Crystal, Case, Method, Remark, Result
gaseous MgCp(OSiMe3), name: (cyclopentadienyl)(trimethylsiloxo)magnesium, G0W0@ωB97X-D3(BJ)//ωB97X-D3(BJ), not checked against measurements, "binding energy of occupied level 8 (counted from the highest, with levels of like energy grouped) 13.9 eV; binding energy of occupied level 9 (counted from the highest, with levels of like energy grouped) 14.0 eV; binding energy of occupied level 10 (counted from the highest, with levels of like energy grouped) 15.6 eV; binding energy of occupied level 11 (counted from the highest, with levels of like energy grouped) 17.8 eV; binding energy of occupied level 12 (counted from the highest, with levels of like energy grouped) 18.3 eV; binding energy of occupied level 13 (counted from the highest, with levels of like energy grouped) 21.6 eV"
gaseous AlH(NMe3), name: hydrido(trimethylamine)aluminium, G0W0@ωB97X-D3(BJ)//ωB97X-D3(BJ), not checked against measurements, "binding energy of occupied level 8 (counted from the highest, with levels of like energy grouped) 17.4 eV; binding energy of occupied level 9 (counted from the highest, with levels of like energy grouped) 20.7 eV; binding energy of occupied level 10 (counted from the highest, with levels of like energy grouped) 23.8 eV; binding energy of occupied level 11 (counted from the highest, with levels of like energy grouped) 29.7 eV"